DFT results

* SrAu$_{2}$F$_{8}$ (No. 126): DFT-HSE06 calculated band gap 4.40 eV
* La2Se2S (Pnma): DFT-HSE06 calculated band gap 1.10 eV
* Cs4CaIn2As4 (Pccm): DFT-r2SCAN calculated band gap 1.03 eV
* Cu2Sc2O5 (Pna21): r²SCAN+U+rVV10 calculated band gap 1.99 eV
* LiBeSb (No. 186): r²SCAN+rVV10 calculated band gap 1.09 eV
* MgHf$_{7}$O$_{6}$N$_{6}$ (No. 205): DFT-r2SCAN calculated band gap 2.45 eV
* π-GeS: r²SCAN+rVV10 calculated band gap 1.58 eV [measured: GeS (orthorhombic distorted rocksalt, Pnma): band gap 1.7 eV]
* Cs$_{2}$Se$_{2}$ (No. 55): G0W0 with spin-orbit coupling calculated band gap 3.17 eV